Simulation summary

compound & space group & case & functional & remark & result \\
\hline
InAlPSb & R3m, no. 160 & neutral In vacancy, 28 atoms per supercell, pure elements as reference & DFT-PBE & - & defect formation energy 3.6 eV \\
ZnCd3Te2Se2 & Fmm2, no. 42 & - & Stillinger-Weber (force field) & - & transverse speed of sound in a polycrystal 2.094 km/s; elastic Debye temperature 225.5 K \\
MnS2 & Fd-3m & Cr substituting for Mn, 12.5% Cr & DFT-PBEsol & - & density of states within about 0.4 eV of the Fermi level 0.451 states/eV per atom; net spin moment of the cell 21.74 μB; largest spin moment on one atom 2.710 μB \\
Hf3GeO8 & P-43m, no. 215 & neutral O vacancy (4-fold site), 24-atom supercell & HSE06@PBE & - & calculated widest gap near the Fermi level 4.426 eV; calculated gap between filled and empty levels 4.426 eV \\
In2Ga2AlAs5 & Cm, no. 8 & - & HSE06@PBE & - & calculated band gap 1.2 eV \\
Al2PAs & R3m, no. 160 & neutral Al vacancy (next to 1 As and 3 P), 28-atom supercell & PBE+D3 & - & net spin moment of the cell 2.908 μB; largest spin moment on one atom 0.552 μB \\
Sn2Ge2S5Se3 & - & sheet & revPBE & doubtful: it includes the strain energy of another functional's geometry & energy of mixing from Sn4S5Se3 and Ge4S5Se3 as such sheets 18.57 meV/atom \\
GeSi5N8 & Pm, no. 6 & neutral Si vacancy (site 2 of 5), 28 atoms per supercell, pure elements as reference & PBE+D3(BJ) & doubtful: it includes the strain energy of another functional's geometry & defect formation energy 11.1 eV \\
CsI & - & (110) film, about 11 Å thick & HSEsol & - & calculated smallest direct gap 4.384 eV \\
HfZrN2 & I41/amd, no. 141 & neutral N vacancy, 32 atoms per supercell, pure elements as reference & PET-OMAD-S (machine-learned potential) & - & defect formation energy 3.3 eV \\
CdZnTe2 & P-4m2, no. 115 & Ag-for-Cd substitution, dopant: Ag, 12.5% & DFT-PBE & - & calculated widest gap near the Fermi level 0.982 eV; calculated gap between filled and empty levels 0.000 eV \\
CuO & P42/mmc, no. 131 & N-for-O substitution, dopant: N, 12.5% & DFT-r2SCAN & - & lattice constant a 2.893 Å; lattice constant c 5.117 Å; mean distance from the doped site to its 4 nearest neighbours 1.907 Å; change in volume per atom -0.745 % \\
InGaAlAs3 & Imm2, no. 44 & - & DFT-PBEsol & doubtful: the gap is so narrow that the bands may be inverted & mean electron mass 0.02 electron masses \\
Al4P2AsSb(11-20) & R3m, no. 160 & 6.1 Å thick film & DFT-PBE & doubtful: the gap is so narrow that the bands may be crossed or inverted & calculated smallest direct gap 0.094 eV \\
Ga3Al2As5(11-20) & R3m, no. 160 & 8.1 Å thick film & DFT-PBE & - & electron affinity 4.0 eV \\
Cd5Zn2SSe6 & R3m, no. 160 & neutral Cd-on-Zn antisite defect (site 2 of 2), 42 atoms per supercell, pure elements as reference & DFT-r2SCAN & - & defect formation energy 0.0 eV \\